Computed values

| formula | symmetry | system | theory | remark | result |
|---|---|---|---|---|---|
| SiSn | P-3m1 | - | GGA-PBEsol | - | volume per atom 26 Å3/atom |
| Ir5Sn7 | I4mm | biaxially strained by -1.5% in the (001) plane | WC | doubtful | density of states within about 0.4 eV of the Fermi energy 0.348 states/eV per atom |
| Au2NiIn | Pmmm | - | GGA-PBE | - | E_f 0.0 eV atom⁻¹ |
| Sc3P2 | P4/m | biaxially strained by -1% in the (001) plane | GGA-PBE | - | density of states within about 0.4 eV of the Fermi energy 0.834 states/eV per atom; strain energy Es 2.501 meV/atom; direction-averaged in-plane stress σip (positive for tension) -2.007 GPa |